DFT results

* Zr2NiP2 (P63/mmc), r2SCAN structure: LAK average Fermi velocity 5.22 ×10⁵ m/s
* AlCuY (#189), geometry optimized at the r²SCAN level: LAK average Fermi velocity 4.55 ×10⁵ m/s